First-principles data

compound & theory & remark & thermodynamic energy threshold E$_{thr}$ at 0 K [eV] \\
\hline
gas-phase dissociative ionization e⁻ + GaHEt2 → GaHEt⁺ + C2H5 + 2 e⁻ & CCSD(T)//ωB97X-D3(BJ) & not checked against measurements & 9.39 \\